Q: What does DFT-r2SCAN give for Ag$_{3}$AuLa$_{2}$ (#25) (at 1 GPa)?
A: The first-shell La bond distance (max.) is 3.666 Å and the relative volume change is -1.665 %.

Task: estimate the DFT-r2SCAN result for orthorhombic LaO$_{3}$Y.
Answer: first-shell La bond distance (max.) 2.791 Å

Q: What does DFT-PBEsol give for Ge$_{2}$LaMn$_{2}$N (#65) (+2% biaxial strain in the (001) plane)?
A: The first-shell La bond distance (max.) is 3.402 Å and the out-of-plane strain ε$_{⊥}$ for the (001) orientation is -1.259 %.